## CsRb(BH₄)₂ (R3̄m)
r2SCAN meta-GGA results
average atomic basin volume of cesium from Bader analysis: 38.4 Å³
average atomic basin volume of rubidium from Bader analysis: 28.8 Å³
average atomic basin volume of boron from Bader analysis: 4.2 Å³
average atomic basin volume of hydrogen from Bader analysis: 12.2 Å³

## Ba₂Rh₃PtSb₄ (P4̄m2)
r2SCAN meta-GGA results
average atomic basin volume of barium from Bader analysis: 24.8 Å³
average atomic basin volume of rhodium from Bader analysis: 21.9 Å³
average atomic basin volume of platinum from Bader analysis: 24.4 Å³
average atomic basin volume of antimony from Bader analysis: 23.8 Å³